According to HSE06, a Ga atom occupying a Mg lattice site in MgO (space group Fm-3m) (μ_tot(q = 0) = 1 μB, μ_tot(q = -1) = 0 μB) (remark: one charge is never the lowest (negative U); such energies were too low in their lab check) has a vertical photoionization energy (electron release from charge -1) of 2.53 eV and a vertical emission energy if radiative (hole capture at charge -1) of 4.01 eV.

At the HISS level, interstitial O near the interfaces of the Hf0.5Zr0.5O2/SiO2 stack on Si(001) (0.1 Å from interface 4 into the Si, lower (001) Si face in contact with SiO2, 2×Si bonds for Q = 0, 2×Si bonds for Q = -2) (remark: one site in one model; shallow levels aren't counted; the defect moves or rebonds away from this site) shows a stable charge across the gap of Si of 0.00 e.

According to rev-vdW-DF2//PBE0-D3(BJ), the gas-phase reaction Zn(C2H5)2 → Zn(CH3CH) + C2H6 (remark: not checked against measurements) has a reaction enthalpy at 298 K of 237.3 kJ/mol.

According to rev-vdW-DF2, the band of the symmetric Sn-H stretch of SnH2 bonded to Ge (one mode per cell) at the reacting site after the step SnH4(g) → SnH3* + H* (at neighbouring atoms of two dimers in one row (bare Si and bare Ge)) on clean Si(001)-2×1 (2.4 nm² cell) (remark: the product may have lower forms) has a mean length of the stretching bonds of 1.736 Å.

At the DD-PBE0 on HSE06 geometries level, a Sc atom occupying a Si lattice site in sinoite (Si2N2O) (charge +1, spin 1, about C1 symmetry, nucleus: Sc with 1 O at 1.85 Å and 4 N at 1.97 to 2.87 Å, part of the defect, 2.17 Å from the atom with the most spin) (remark: transition-metal guests' couplings missed their lab check) shows an isotropic ⁴⁵Sc hyperfine coupling a of -17.9 MHz and an axial ⁴⁵Sc hyperfine coupling b (A∥ = a + 2b) of 1.22 MHz.

At the LAK with a full core hole on r2SCAN geometries level, an O atom (of a hydroxyl; neighbours Zn at 2.04 Å (which has 4 O), In at 2.17 Å (6 O), In at 2.24 Å (5 O); H at 0.979 Å; 0.98 Å from the defect) at interstitial H (charge +1; as a hydroxyl; nearest metals Zn at 2.5 Å, In at 2.5 Å, In at 2.7 Å, In at 2.7 Å and In at 2.8 Å) in amorphous In-Zn oxide (In:Zn = 1:2) (remark: such values missed their lab check; a learned potential made the glass) shows a shift of the onset of the O K-edge absorption (relative to the same atom without the defect) of 2.20 eV and a shift of the centroid of the O K-edge absorption (relative to the same atom without the defect) of 1.09 eV.

At the rev-vdW-DF2 level, the reaction Co(tmeda)* → Co* + tmeda* on Co/Si-terminated CoSi2(110) (tmeda: tetramethylethylenediamine) (remark: the saddle is mainly another motion than the bond's breaking) shows a Co-N distance in the transition state (breaking bond) of 2.23 Å, a magnitude of the transition state's imaginary frequency (rigid slab) of 118 cm-1, a net Bader charge on the adsorbate in the transition state of 0.14 e and a zero-point correction to the forward barrier of -0.01 eV.

At the r2SCAN+rVV10//rev-vdW-DF2 level, the reaction ZrCpCl3* + H* → ZrCpCl2* + HCl* on Si-terminated ZrSi2(021) (axes c < a < b) (remark: the same calculation in rev-vdW-DF2 missed its lab check; the barrier may be too low, as DFT didn't follow the whole path) shows an activation barrier from the separately adsorbed reactants of 2.03 eV.

According to r2SCAN-D4/SMD//B3LYP-D4, H3PO4-assisted hydrolysis of the Ge-H bond in Ge(SiH3)3-H, a SiGe cluster model, in water (1 M etchant, +3 explicit H2O, direct reaction, no adduct formed) (remark: this method missed its lab check; ωB97M-V's barriers for Ge and SiGe are far above those from measured etch rates) has a Gibbs energy barrier at 25 °C (largest rise from the reactants or any minimum reached first) of 140.6 kJ/mol and a log10 of the Eyring rate per bond in s⁻¹ (25 °C, 1 mol/L of etchant) of -11.8.

At the r2SCAN ΔSCF level, a Zn atom (with a share of the trapped electrons; neighbours O at 2.01, 2.07 and 2.07 Å; nearest metal Ga at 2.40 Å; 1.41 Å from the defect) at an O vacancy with one H 3.6 Å away (charge -1; as H on metal; the missing O was bonded to 2 In and 1 Zn; the metals nearest to the vacant site are Zn at 1.4 Å, Ga at 1.5 Å, In at 2.4 Å, Zn at 2.9 Å and Zn at 3.5 Å) in InGaZnO4 (amorphous, quench rate = 3 K/ps) (remark: not checked against measurements; a learned potential made the glass; metals trap two of the electrons, and in HSE06 such forms are almost never as stable as charge +1; without the cell's charged background, about 0.2 eV higher per unit of positive charge) shows a core-level Zn 2p binding-energy shift (relative to its element's mean in the defect-free film) of 0.07 eV.

At the optB88-vdW//rev-vdW-DF2 level, Si2H6* dissociation to 2 SiH3* on Mo3Si(110) (Si-terminated) with a preadsorbed PF3 coverage of 3.7 nm⁻² (1.35 nm² surface supercell) (remark: the same calculation in rev-vdW-DF2 missed its lab check on clean surfaces' barriers; the layer rearranges into a higher form than its reference, and a lower one may exist; the saddle is mainly another motion than the bond's breaking) shows an activation barrier from the adsorbed reactant of 0.17 eV, a reverse activation barrier from the separately adsorbed products of 0.52 eV and an energy of the transition state relative to the gas-phase reactant of -0.70 eV.

At the r2SCAN level, an extra Mn atom in fluorosilicate glass (SiOF) with 7% F (charge +1, Fermi level at mid-gap, mean over cells' lowest sites) (remark: not checked against measurements; the glass is a bond-switching model) shows a solution energy (against bulk Mn) of 1.90 eV and a solution energy (against a free Mn atom) of -1.33 eV.

At the RPBE on r2SCAN geometries level, solute Rh atoms in WSi2 (space group I4/mmm) (chemical potentials bounded by the elemental phases or spontaneous vacancy formation, competing compounds not considered) (remark: not checked against measurements; may not be converged with the cell's size; this route is in doubt) shows an equilibrium activation energy of diffusion as an interstitial, from its most stable site (W-rich) of 6.14 eV and an equilibrium activation energy of diffusion as an interstitial, from its most stable site (Si-rich) of 7.05 eV.

At the ωB97M-V/C-PCM//B3LYP-D4 level, Si–N bond cleavage in the silicon nitride cluster model Si(NHSiH3)2(NH2)-NHSiH3 by two HF molecules in aqueous solution (microsolvated by 3 additional H2O, c(preassociated etchant) = 1 mol/L, associative path) (remark: this method missed its lab check) shows a Gibbs energy of the product complex relative to the separated reactants (25 °C) of -86.2 kJ/mol.

At the r2SCAN+rVV10 level, the reaction Si-O + H2 → Si-H + H-O of one molecule with one Si-O bond in amorphous SiO2 of ordinary density, built by bond switching (at one 1.61 Å bond picked as typical, with the attacked Si bonded to 4 O, and the leaving O to 2 Si at an angle of 146° to the bond) (remark: the glass is a bond-switching model) shows a theoretical gap of the cell at Γ (before the molecule comes) of 6.28 eV, a theoretical gap of the cell at Γ (with the molecule beside it, before it reacts) of 6.33 eV, a theoretical gap of the cell at Γ (at the transition state) of 5.38 eV and a theoretical gap of the cell at Γ (in the product) of 5.99 eV.

According to ωB97M-V//r2SCAN+rVV10, the ligand transfer F* + Zn(CH3)2 → CH3* + ZnF(CH3), which hands CH3 to a top Ga atom (originally bonded to 3 F and 2 O) on fluorinated β-Ga2O3(010) with 11.6 F/nm² (surface unit cell of 1.37 nm²) (remark: not checked against measurements; the product has a lower form; the surface is metastable, as it has a lower form) has a reaction energy (from the separated reactants to the separated products) of 0.58 eV and a desorption energy of the gaseous product of 2.31 eV.